* cobalt nickel platinum boride (Co₂NiPtB₄) in #8: GGA-PBEsol (remark: doubtful: the cell and its end members may not have kept one structure) formation energy referenced to the C2/m phases of CoNiB₂ and CoPtB₂ 12.35 meV/atom